When the reaction SiH4(g) → SiH3* + H* (dissociative adsorption) at the two atoms of one dimer (bare Si and bare Si) on clean Si(001)-2×1, with one Sb atom just under the site (2.36 nm² cell) is calculated with r²SCAN+rVV10 (remark: not checked against measurements), the ΔE_ads before reaction (negative if bound) is -0.35 eV and the overall reaction energy, from the separated reactants to the product is -2.02 eV.
We ran r2SCAN meta-GGA on Ni-doped polar orthorhombic Hf₀.₅Zr₀.₅O₂ (Pca2₁) with Ni on 6.25% of cation sites and charge-compensating vacancies on 3.12% of O sites (stress-free, one quasi-random Hf15Zr15Ni2O62 cell, uniform polarization reversal with the polar and spacer layers swapping roles) (remark: not checked against measurements) and found that its polarization reversal barrier is 52.6 meV per formula unit, its E_reversed − E_initial (dopants fixed in place) is 35.4 meV per formula unit and its c-axis spontaneous polarization, half the polarization change on switching is 42.9 μC/cm².
When a single Al adatom on bare NiSi(010), in the setting Pnma, whose b is the shortest axis is calculated with r²SCAN+rVV10 (remark: the thin slab distorts; the surface is metastable, as it has a lower form), the closest Si separation at the diffusion saddle point (lowest-barrier hop) is 2.36 Å, the adatom height at the transition state of the easiest hop, relative to the clean surface's outermost atom is 1.38 Å, the Bader charge at the saddle point of the lowest-barrier hop is 1.23 e and the absolute Hirshfeld spin moment of the adatom at the saddle point of the easiest hop is 0.00 μB.
When vapor-phase WCl(NH₂) splitting into neutral WCl and NH₂ fragments is calculated with r²SCAN-D4//ωB97X-D3(BJ) (remark: not checked against measurements; a ground state's spin is unsure), the bond cleavage energy at 0 K is 4.08 eV.
We ran r²SCAN + SOC on tetragonal CaNiGeH (space group P4/nmm) (r2SCAN structure) and found that its Fermi velocity averaged over the Fermi surface is 5.88 ×10⁵ m/s.
We ran HSE06 hybrid DFT on a Hf atom (bonded to 6 O at 1.95 to 2.58 Å; 5.7 Å into the amorphous HfO2 from the interface) in a stack of HfO2 on GaAs(110) (remark: one small model of the interface) and found that its IAO partial charge on Hf in the ground state is 1.53 e.
We ran GGA-PBEsol on diffusion of the Co vacancy along the coincidence interface of B20 CoSi(001) with Ti-terminated TiN(111) (matched at 6:15 surface cells, rotated by 0°, TiN strained by 1.5% and -2.4%) (remark: the same calculation in r2SCAN missed its lab check; an idealized interface; not relaxed in its magnetic state; the interface was relaxed in a higher electronic state) and found that its point-defect segregation energy from bulk CoSi (negative if exothermic) is -0.22 eV.
We ran ωB97M-V//ωB97X-D3(BJ) on anion dissociation (InH₃(CO)⁻ → InH₂(CO)⁻ + H, gas phase) (remark: not checked against measurements) and found that its energy of dissociation at 0 K is 2.27 eV.
When the reaction SiH2(g) → SiH2* (addition to dangling bonds; one Si atom bonds to the bare site) at a bare Si atom at a step's edge on bilayer-stepped 4H-SiC(000-1), otherwise H-saturated (a neighbouring Si bears H, 2.62 nm² cell) is calculated with r²SCAN+rVV10 (remark: this method missed its lab check on barriers; no saddle was found), the activation energy relative to the initial point of the path is 0.00 eV.
We ran CCSD(T)//PBE0-D3(BJ) on the gas-phase reaction Al(acac)I2 → Al(CH3)I2 + CH3C(O)CHCO (acac: acetylacetonate) (remark: the same calculation in ωB97M-V missed its lab check on main-group barriers; the saddle lies below the separated products; a bond opens before this saddle, over an unknown barrier) and found that its ΔH‡ at 298 K for one step is 287.3 kJ/mol.
When the B-C pair (interstitial B and interstitial C) in Cu (space group Fm-3m) (108-site supercell, 3.87 Å apart, sharing 1 host neighbour, B beside 6 Cu, C beside 6 Cu) is calculated with r2SCAN meta-GGA, the relaxation volume change ΔV_rel on pairing is 0.1 Å^3, the largest displacement among the host lattice atoms is 0.31 Å, the Bader charge on B is -0.27 e, the shortest boron-copper distance is 1.91 Å, the Bader charge on C is -0.96 e and the shortest carbon-copper distance is 1.88 Å.
We ran ωB97M-V on a saddle from the learned potential OrbMol-v2 on the gas-phase silylation reaction TaI₅ + Si₂H₆ → Ta(SiH₃)I₄ + SiH₃I (remark: not checked against measurements; DFT didn't confirm this saddle) and found that its electronic energy of the singlet transition state relative to the separated reactants is 116.4 kJ/mol.